## WMoO6, two-dimensional structure, +1.5% biaxial strain in its plane
DFT (PBE) results
nearest-neighbor distance averaged over all atoms: 1.815 Å
distance between the outermost atomic planes: 6.379 Å
d_min(Mo–first shell): 1.672 Å
largest Mo–ligand distance in the first coordination shell: 1.672 Å